Simulation summary

Crystal; Symmetry; System; Method; Remark; Ionization energy [eV]; experimental value
rutile hafnium oxide(001) surface; -; 11.2-Å-thick slab; PBE; -; 5.5; -
ScInGa2O6(10-10) surface; P-3m1; 8.6-Å-thick slab; PBEsol; -; 6.4; -
Si2CGe(11-20) surface; P3m1; 3.5-Å-thick slab; PBE; -; 4.5; -
Si3C2Ge; Imm2; (100) surface, 9.7 Å film; PBE+D3(BJ); -; 5.2; -
MoSeTe; P63mc; sheet, 1 ML; LDA; doubtful; 5.7; -
chlorargyrite (silver chloride); -; (001) face, 8.4-Å-thick slab; PBE; -; 5.6; AgCl (Fm-3m): ionisation energy 7.55 eV (UPS)
MgSn2Br6(10-10) surface; P-31m; 18.2-Å-thick slab; HSE06@PBE; -; 6.2; -
Ga3TeSe2; -; sheet; r²SCAN; -; 5.9; -
zinc blende cadmium selenide(110) surface; F-43m; 12.9-Å-thick slab; HSE06; -; 6.2; CdSe (wurtzite, P63mc): ionisation energy 6.62 eV ((110) face, photothreshold)
ilmenite lithium niobate(0001) surface; -; 18.9-Å-thick slab; optB88-vdW; -; 6.9; -
rutile manganese(II) fluoride(001) surface; P42/mnm; 6.6-Å-thick slab; PBEsol; not the ground state; 4.6; -
HfTiO4 (hafnium titanate); I-4m2; (100) face, 5.9-Å-thick slab; PBE; -; 6.6; -
Ag3PS4; Pmn21; (100) surface, 3.8 Å film; PBE; -; 5.3; -
reidite (zirconium silicate); -; (001) face, 5.3-Å-thick slab; LDA; -; 7.7; -
CdZnSeTe(11-20) surface; R3m; 4.3-Å-thick slab; PBE; -; 5.6; -
pyrite-type tin dioxide(001) surface; Pa-3; 10.3-Å-thick slab; PBEsol; -; 7.4; SnO2 (P42/mnm): ionisation energy 7.9 eV